Simulation summary

Task: estimate the r2SCAN+D3(BJ)-ATM result for orthorhombic Ag3Sn (+3% shear strain between [010] and [001]).
Answer: average DOS within approximately ±0.2 eV of the Fermi level 0.265 states/eV per atom, ΔE vs. the undeformed cell 1.475 meV per atom and shear stress component 0.859 GPa

Q: What does MACE-MPA-0 (machine-learned potential) give for Ti2PtAl3 in R-3m (remark: without LO-TO splitting)?
A: The highest Γ-point phonon frequency is 417 1/cm.

Q: What does r2SCAN give for TaRh in P4/mmm?
A: The average volume per atom is 15.7 Å³/atom.

Task: estimate the HSE06+D3 result for C34H16 in No. 14 (-1.5% biaxial strain in the (001) plane).
Answer: calculated minimum direct band gap 2.054 eV and m_h* (harmonic average over directions) 2.738 m0

Task: estimate the WC result for NiZnC6N6 in No. 225.
Answer: calculated electronic band gap 3.33 eV

Q: What does r2SCAN give for LiBeP in P63/mmc?
A: The electron effective mass m* is 0.31 m0.

Q: What does HISS give for NiCo2CuSn4 in C2/m (on the lattice of NiAu2CuSn4)?
A: The calculated electronic band gap is 0.00 eV.

Q: What does MACE-MPA-0 (machine-learned potential) give for the lead tin titanium oxide Pb2SnTiO6 in No. 123?
A: The lowest Γ-point phonon frequency excluding acoustic modes (imaginary reported as negative) is -166.2 1/cm.